DFT results

1. GaNi₁₄V (P4/mmm), Hᵢ (q = 0) center, 32-site supercell: r2SCAN+rVV10 (remark: doubtful) DOS within ~0.4 eV of EF 0.946 states/eV per atom, spin polarization near EF -61.90 %, total magnetic moment per cell 12.06 μB, largest local spin magnetic moment μ_spin 0.931 μB
2. Ni₄PdSc (F4̄3m), Zr_Sc center, 1-in-4 replacement: LDA DOS within ~0.4 eV of EF 1.245 states/eV per atom
3. Ir₂Ta (I4₁/amd): HSE03 calculated bandgap 0.00 eV
4. AlCuPt (112̄0) surface (P3̄m1), 4.2 Å thin film: rev-vdW-DF2 (remark: doubtful: it includes the strain energy of another functional's geometry) surface energy γ 1.60 J/m^2
5. Co₅Mn₆Pt (Immm): PBEsol atomic volume 11.7 Å3/atom
6. Hf₂MoN₂Ti (Amm2), B_N center (next to 4 Hf, 1 Mo and 1 Ti), 1-in-8 replacement: HSE06 ΔE_sub 2.34 eV
7. Ti4GaAlN2 (P-6m2), (11-20) surface, 4.5 Å film: r²SCAN DOS within ~0.2 eV of EF 0.482 states/eV per atom
8. PdCu5Zn6 (Cmmm), (010) surface, 5.7 Å film: SG4 (remark: doubtful: it includes the strain energy of another functional's geometry) surface energy γ 1.56 J/m^2